Simulation summary

Y2Pt9Ga8 in R-3m, No. 166 | r²SCAN | E_f -0.81 eV per atom
LiBaInSb2 in P2/m | PBE | E_f -0.67 eV per atom
YMn3Co2 in Cmmm, No. 65 | r²SCAN | E_f -0.06 eV per atom
LuAuAl in P-62m | r²SCAN | E_f -0.85 eV per atom
K8Ni2Mo3O16 in P1 | r²SCAN+U | E_f -1.90 eV per atom
SnWO3 in P-1, No. 2 | r²SCAN+rVV10 | E_f -1.79 eV per atom
half-Heusler ZrCoSb in F-43m, No. 216 | r²SCAN | E_f -0.77 eV per atom
Y5NiGaPb in Fmmm, No. 69 | r²SCAN | E_f -0.54 eV per atom
α-nickel diarsenide | r²SCAN | E_f -0.28 eV per atom
Be3B8 in P-43m, No. 215, no spin | PBE | E_f 0.04 eV per atom
LuOs2B2 in Fddd, No. 70 | r²SCAN | E_f -0.50 eV per atom
high-pressure uranyl oxide | r²SCAN | E_f -3.22 eV per atom [experiment: UO3 (phase not stated): formation enthalpy -292 kcal/mol]
CaAuCd in P-62m, No. 189 | r²SCAN | E_f -0.67 eV per atom
Cr3O8 in P-1, No. 2 | PBE+U | E_f -1.74 eV per atom
lutetium tantalate in P21, No. 4 | PBE | E_f -3.15 eV per atom
Cs2CaSc2S5 in R3m, No. 160 | r²SCAN+rVV10 | E_f -2.05 eV per atom
HoCuF4 in Cmmm, No. 65 | r²SCAN+rVV10 | E_f -3.32 eV per atom
TlAgCdSe2 in P3m1 | r²SCAN+rVV10 | E_f -0.44 eV per atom
BaNi5InP2 in P4/mmm, No. 123 | r²SCAN | E_f -0.59 eV per atom
FeSnO2F2 in I41md, No. 109 | r²SCAN+U | E_f -2.18 eV per atom
Zr3TaNi2 in Fmm2, No. 42 | PBE | E_f -0.28 eV per atom
CaMg9O10 in Pmmm, No. 47 | PBEsol | E_f -2.75 eV per atom
LuCoI4F in P-42c, No. 112 | r²SCAN+U | E_f -1.52 eV per atom
Ba2HfSiO6 in Fm-3m, No. 225 | HSE06 | E_f -3.10 eV per atom